DD-PBE0 on HSE06 geometries run on monoclinic ZrO2 (P21/c), Hf on Zr's site next to N on O's site, charge 0, spin 1/2, on the O site with 3 Zr at a mean 2.09 Å, about C1 symmetry, nucleus: Zr with 6 O at 2.07 to 2.28 Å and 1 N at 2.12 Å, 2.12 Å from the atom with the most spin (remark: this charge is never the stable one; the isotropic part is numerically unsure by about 3 MHz; the isotropic part lacks core polarization) finished: ⁹¹Zr isotropic hyperfine coupling constant = 13.4 MHz
HSE06 ΔSCF on r2SCAN geometries run on hexagonal La2O3 (P-3m1), Ge on La's site next to Ge on La's site, charge 0, atom: Ge with 3 O at 1.91 to 2.07 Å, part of the defect (remark: such values missed their lab check) finished: Ge 2p XPS chemical shift vs. Ge on the La site (q = +1) = -1.27 eV
r2SCAN+rVV10 run on Si(111) capped by a monolayer of Cl, one on each topmost Si, etch step (*Si)3SiCl + Br(g) → (*Si)2SiBrCl + *Si• (Br• breaking the Si-Si back bond), 1.15 nm² slab cell (remark: without the halogen atom's spin-orbit coupling) finished: ZPE correction to the transition-state energy (vs. separated reactants) = -0.01 eV, zero-point correction to the adsorption energy before reaction = 0 eV, ZPE(product) − ZPE(separated reactants) = 0.01 eV
ωB97M-V/C-PCM//B3LYP-D4 run on H2O2-induced oxidation in water of the In–As linkage in an In(OH)2(H2O)–AsH2 cluster representing InAs, stepwise oxidative pathway, 1 M etchant, 4 added explicit waters (remark: this method missed its lab check; B3LYP-D4 and ωB97M-V disagree, so the saddle may be misplaced; probably too high, as this functional overestimates saddles with a long O-O bond; the metal has fewer neighbors than in many solids, so may react far more easily than its film; the metal may hold too few waters; ωB97M-V's barriers on metals are below measured ones) finished: effective activation Gibbs energy at 25 °C (maximum rise above the lowest preceding minimum, reactants included) = 133.0 kJ/mol, common logarithm of the transition-state theory (TST) rate per bond per second in 1 molar etchant at 25 °C = -10.5